First-principles data

optB88-vdW//rev-vdW-DF2 run on CH2NH on the Al-terminated (110) surface of D0₂₃ ZrAl3 (remark: the same calculation in rev-vdW-DF2 missed its lab check on binding energies) finished: harmonic free energy of adsorption at 10 Pa (200 °C) = -0.50 eV, harmonic free energy of adsorption at 10 Pa (300 °C) = -0.22 eV, harmonic free energy of adsorption at 10 Pa (400 °C) = 0.04 eV
RPBE//rev-vdW-DF2 run on surface-bound HfF4 on (210)-oriented HfSi (silicon termination, axial lengths b < c < a) (remark: the same calculation in rev-vdW-DF2 missed its lab check on binding energies) finished: harmonic free energy of adsorption at 10 Pa (200 °C) = 0.29 eV, harmonic free energy of adsorption at 10 Pa (300 °C) = 0.56 eV, harmonic free energy of adsorption at 10 Pa (400 °C) = 0.83 eV
optB88-vdW//rev-vdW-DF2 run on AlH2Cp adsorbed on Al/Cu-terminated θ-CuAl2(101) (remark: the same calculation in rev-vdW-DF2 missed its lab check on binding energies) finished: harmonic free energy of adsorption at 10 Pa (200 °C) = -0.21 eV, harmonic free energy of adsorption at 10 Pa (300 °C) = 0.05 eV, harmonic free energy of adsorption at 10 Pa (400 °C) = 0.32 eV
r2SCAN+rVV10//rev-vdW-DF2 run on Ti(CH3)Cl3(ads) on Ti5Si3(0001) with Si/Ti termination (remark: the same calculation in rev-vdW-DF2 missed its lab check on binding energies; run without spin, with rev-vdW-DF2's change with spin added; the program warned about an electronic state; some starts fell apart, so it may be short-lived) finished: harmonic free energy of adsorption at 10 Pa (200 °C) = -1.55 eV, harmonic free energy of adsorption at 10 Pa (300 °C) = -1.26 eV, harmonic free energy of adsorption at 10 Pa (400 °C) = -0.98 eV
optB88-vdW//rev-vdW-DF2 run on N2(ads) on RuAl(110) with Al/Ru termination (remark: the same calculation in rev-vdW-DF2 missed its lab check on binding energies) finished: harmonic free energy of adsorption at 10 Pa (200 °C) = 0.19 eV, harmonic free energy of adsorption at 10 Pa (300 °C) = 0.41 eV, harmonic free energy of adsorption at 10 Pa (400 °C) = 0.62 eV
RPBE//rev-vdW-DF2 run on Ni(acac)2 adsorbed on Al-terminated Ni2Al3(10-11), acac: acetylacetonate (remark: the same calculation in rev-vdW-DF2 missed its lab check on binding energies) finished: harmonic free energy of adsorption at 10 Pa (200 °C) = -1.60 eV, harmonic free energy of adsorption at 10 Pa (300 °C) = -1.29 eV, harmonic free energy of adsorption at 10 Pa (400 °C) = -0.98 eV
r2SCAN+rVV10//rev-vdW-DF2 run on Ni(dmap)2 adsorbed on Al-terminated NiAl(100), dmap: 1-dimethylamino-2-propoxide (remark: the same calculation in rev-vdW-DF2 missed its lab check on binding energies; a bond is so stretched that an adsorbate may be little more than its pieces) finished: harmonic free energy of adsorption at 10 Pa (200 °C) = -4.44 eV, harmonic free energy of adsorption at 10 Pa (300 °C) = -4.14 eV, harmonic free energy of adsorption at 10 Pa (400 °C) = -3.85 eV
optB88-vdW//rev-vdW-DF2 run on C2H6 adsorbed on η2-CuAl(001) terminated by Al and Cu (axes b < c < a) (remark: the same calculation in rev-vdW-DF2 missed its lab check on binding energies) finished: harmonic free energy of adsorption at 10 Pa (200 °C) = 0.66 eV, harmonic free energy of adsorption at 10 Pa (300 °C) = 0.84 eV, harmonic free energy of adsorption at 10 Pa (400 °C) = 1.01 eV